Simulation summary

[HSE06 hybrid DFT] HfZrO₄ (HZO) in Pc, no. 7, sulfur on the oxygen site, on the O site with 2 Hf + 2 Zr neighbours at a mean 2.19 Å, net spin 0 μB at charge +4 and 1 μB at charge +3, in a metastable form at charge +3 (remark: it has rearranged away from the named sites; one charge is never the lowest (negative U); such values missed their lab check): Franck–Condon shift d_FC in charge state +4, from the geometry of charge state +3 = 2.83 eV, Franck–Condon shift d_FC in charge state +3, from the geometry of charge state +4 = 2.03 eV
[HISS] InGaZnO₄ (IGZO) in P2/m, no. 10, silicon on the gallium site paired with a vacant gallium site, with its cations ordered, net spin 1 μB at charge -1 and 0 μB at charge -2, in a metastable form at charge -1 (remark: one charge is never the lowest (negative U); such values missed their lab check): Franck–Condon shift d_FC in charge state -1, from the geometry of charge state -2 = 1.16 eV, Huang–Rhys factor in charge state -1, starting from the geometry of charge state -2 = 42, effective vibrational quantum ħΩ at charge -1 along the generalized coordinate Q between charge states -1 and -2 = 23 meV, Franck–Condon shift d_FC in charge state -2, from the geometry of charge state -1 = 1.42 eV, Huang–Rhys factor in charge state -2, starting from the geometry of charge state -1 = 45, effective vibrational quantum ħΩ at charge -2 along the generalized coordinate Q between charge states -1 and -2 = 28 meV
[r2SCAN meta-GGA] β-gallium(III) oxide in C2/m, no. 12, lithium on the gallium site paired with hydrogen at an interstitial site, on the Ga site with 4 O neighbours at a mean 1.84 Å, net spin 1 μB at charge 0 and 0 μB at charge -1 (remark: from an extrapolated curve; such values missed their lab check): Franck–Condon shift d_FC in charge state 0, from the geometry of charge state -1 = 0.60 eV, Huang–Rhys factor in charge state 0, starting from the geometry of charge state -1 = 13
[r2SCAN meta-GGA] C in Fd-3m, vanadium (V, which isn't a vacancy) on C's site, net spin 1 μB at charge 0 and 2 μB at charge -1 (remark: such values missed their lab check): Franck–Condon shift d_FC in charge state 0, from the geometry of charge state -1 = 0.04 eV, Huang–Rhys factor in charge state 0, starting from the geometry of charge state -1 = 0.53, effective vibrational quantum ħΩ at charge 0 along the generalized coordinate Q between charge states 0 and -1 = 81 meV, Franck–Condon shift d_FC in charge state -1, from the geometry of charge state 0 = 0.05 eV, Huang–Rhys factor in charge state -1, starting from the geometry of charge state 0 = 0.55, effective vibrational quantum ħΩ at charge -1 along the generalized coordinate Q between charge states 0 and -1 = 85 meV
[HSE06 hybrid DFT] cubic Y2O3 in Ia-3, interstitial O, net spin 1 μB at charge +1 and 0 μB at charge 0 (remark: from an extrapolated curve; such values missed their lab check): Franck–Condon shift d_FC in charge state +1, from the geometry of charge state 0 = 1.30 eV, Huang–Rhys factor in charge state +1, starting from the geometry of charge state 0 = 42
[HISS] zincblende gallium(III) arsenide, zinc on the gallium site paired with a vacant arsenic site, net spin 1 μB at charge +1 and 0 μB at charge 0, in a metastable form at charge 0 (remark: one charge is never the lowest (negative U); from an extrapolated curve; such values missed their lab check): Franck–Condon shift d_FC in charge state +1, from the geometry of charge state 0 = 0.86 eV
[DD-r2SCAN] hexagonal La2O3 in P-3m1, N on O's site, net spin 0 μB at charge +1 and 1 μB at charge 0, in a metastable form at charge 0 (remark: one charge is never the lowest (negative U); such values missed their lab check): Franck–Condon shift d_FC in charge state +1, from the geometry of charge state 0 = 1.16 eV, Huang–Rhys factor in charge state +1, starting from the geometry of charge state 0 = 47, effective vibrational quantum ħΩ at charge +1 along the generalized coordinate Q between charge states +1 and 0 = 20 meV, Franck–Condon shift d_FC in charge state 0, from the geometry of charge state +1 = 1.14 eV, Huang–Rhys factor in charge state 0, starting from the geometry of charge state +1 = 46, effective vibrational quantum ħΩ at charge 0 along the generalized coordinate Q between charge states +1 and 0 = 20 meV
[r2SCAN meta-GGA] zinc-blende GaP in F-43m, interstitial H, net spin 0 μB at charge +1 and 1 μB at charge 0, in a metastable form at charge 0 (remark: one charge is never the lowest (negative U); such values missed their lab check): Franck–Condon shift d_FC in charge state +1, from the geometry of charge state 0 = 0.32 eV, Huang–Rhys factor in charge state +1, starting from the geometry of charge state 0 = 13, effective vibrational quantum ħΩ at charge +1 along the generalized coordinate Q between charge states +1 and 0 = 25 meV, Franck–Condon shift d_FC in charge state 0, from the geometry of charge state +1 = 0.18 eV, Huang–Rhys factor in charge state 0, starting from the geometry of charge state +1 = 8.6, effective vibrational quantum ħΩ at charge 0 along the generalized coordinate Q between charge states +1 and 0 = 19 meV
[DD-r2SCAN] 4H-silicon carbide, magnesium on the silicon site paired with phosphorus on the carbon site, on the quasi-cubic site of C and the quasi-cubic site of Si, net spin 3 μB at charge +2 and 2 μB at charge +1 (remark: the spin is unsure; such values missed their lab check): Franck–Condon shift d_FC in charge state +2, from the geometry of charge state +1 = 0.38 eV, Huang–Rhys factor in charge state +2, starting from the geometry of charge state +1 = 6.1, effective vibrational quantum ħΩ at charge +2 along the generalized coordinate Q between charge states +2 and +1 = 54 meV, Franck–Condon shift d_FC in charge state +1, from the geometry of charge state +2 = 0.42 eV, Huang–Rhys factor in charge state +1, starting from the geometry of charge state +2 = 6.4, effective vibrational quantum ħΩ at charge +1 along the generalized coordinate Q between charge states +2 and +1 = 59 meV
[HSE06 hybrid DFT] zinc-blende ZnS in F-43m, Au on Zn's site, net spin 2 μB at charge +1 and 1 μB at charge 0 (remark: such values missed their lab check): Franck–Condon shift d_FC in charge state +1, from the geometry of charge state 0 = 0.21 eV, Huang–Rhys factor in charge state +1, starting from the geometry of charge state 0 = 9.3, effective vibrational quantum ħΩ at charge +1 along the generalized coordinate Q between charge states +1 and 0 = 17 meV, Franck–Condon shift d_FC in charge state 0, from the geometry of charge state +1 = 0.24 eV, Huang–Rhys factor in charge state 0, starting from the geometry of charge state +1 = 10, effective vibrational quantum ħΩ at charge 0 along the generalized coordinate Q between charge states +1 and 0 = 19 meV
[HSE06 hybrid DFT] ferroelectric orthorhombic hafnia, magnesium on the hafnium site, net spin 1 μB at charge -1 and 0 μB at charge -2 (remark: one charge is never the lowest (negative U); from an extrapolated curve; such values missed their lab check): Franck–Condon shift d_FC in charge state -1, from the geometry of charge state -2 = 1.21 eV, Huang–Rhys factor in charge state -1, starting from the geometry of charge state -2 = 35
[r2SCAN meta-GGA] wurtzite AlN in P63mc, Au on Al's site, net spin 1 μB at charge -1 and 0 μB at charge -2 (remark: such values missed their lab check): Franck–Condon shift d_FC in charge state -1, from the geometry of charge state -2 = 0.60 eV, Huang–Rhys factor in charge state -1, starting from the geometry of charge state -2 = 21, effective vibrational quantum ħΩ at charge -1 along the generalized coordinate Q between charge states -1 and -2 = 21 meV, Franck–Condon shift d_FC in charge state -2, from the geometry of charge state -1 = 0.69 eV, Huang–Rhys factor in charge state -2, starting from the geometry of charge state -1 = 27, effective vibrational quantum ħΩ at charge -2 along the generalized coordinate Q between charge states -1 and -2 = 19 meV
[DD-r2SCAN] beta-silicon nitride, boron on the silicon site paired with carbon on the nitrogen site, on the N site with 3 Si neighbours at a mean 1.74 Å, net spin 1 μB at charge -1 and 0 μB at charge -2, in a metastable form at charge -1 (remark: the pair isn't bound at some charges; such values missed their lab check): Franck–Condon shift d_FC in charge state -1, from the geometry of charge state -2 = 0.83 eV, Huang–Rhys factor in charge state -1, starting from the geometry of charge state -2 = 9.6, effective vibrational quantum ħΩ at charge -1 along the generalized coordinate Q between charge states -1 and -2 = 77 meV, Franck–Condon shift d_FC in charge state -2, from the geometry of charge state -1 = 0.81 eV, Huang–Rhys factor in charge state -2, starting from the geometry of charge state -1 = 9.3, effective vibrational quantum ħΩ at charge -2 along the generalized coordinate Q between charge states -1 and -2 = 78 meV
[HSE06 hybrid DFT] α-aluminum oxide in R3̄c, no. 167, copper at an interstitial site, net spin 1 μB at charge 0 and 0 μB at charge -1, in a metastable form at charge 0 (remark: one charge is never the lowest (negative U); such values missed their lab check): Franck–Condon shift d_FC in charge state 0, from the geometry of charge state -1 = 2.31 eV, Franck–Condon shift d_FC in charge state -1, from the geometry of charge state 0 = 1.86 eV
[HISS] alpha-quartz silicon dioxide in P3₂21, no. 154, fluorine on the oxygen site paired with hafnium on the silicon site, net spin 0 μB at charge +1 and 1 μB at charge 0, in a metastable form at charge +1 (remark: it has rearranged away from the named sites; one charge is never the lowest (negative U); such values missed their lab check): Franck–Condon shift d_FC in charge state +1, from the geometry of charge state 0 = 4.08 eV, Franck–Condon shift d_FC in charge state 0, from the geometry of charge state +1 = 2.31 eV
[HSE06 hybrid DFT] Si₂N₂O (disilicon dinitride oxide) in Cmc2₁, no. 36, phosphorus on the silicon site, net spin 1 μB at charge -2 and 0 μB at charge -3, in a metastable form at charge -2 (remark: it has rearranged away from the named sites; one charge is never the lowest (negative U); such values missed their lab check): Franck–Condon shift d_FC in charge state -2, from the geometry of charge state -3 = 1.13 eV, Huang–Rhys factor in charge state -2, starting from the geometry of charge state -3 = 28, effective vibrational quantum ħΩ at charge -2 along the generalized coordinate Q between charge states -2 and -3 = 34 meV, Franck–Condon shift d_FC in charge state -3, from the geometry of charge state -2 = 1.13 eV, Huang–Rhys factor in charge state -3, starting from the geometry of charge state -2 = 27, effective vibrational quantum ħΩ at charge -3 along the generalized coordinate Q between charge states -2 and -3 = 36 meV
[r2SCAN meta-GGA] diamond cubic silicon, substitutional indium paired with oxygen at an interstitial site, net spin 1 μB at charge 0 and 0 μB at charge -1 (remark: the pair isn't bound at some charges; from an extrapolated curve; such values missed their lab check): Franck–Condon shift d_FC in charge state 0, from the geometry of charge state -1 = 0.17 eV